r²SCAN0 gives Ca16YZr15O48 (P-1, No. 2) a density of 4.64 g/cc and an E_hull (compound itself excluded from the hull) of 30 meV/atom. r²SCAN gives Sm2(CN2)3 (R-3c) a density of 3.63 g/cc and an E_hull (compound itself excluded from the hull) of 35 meV/atom.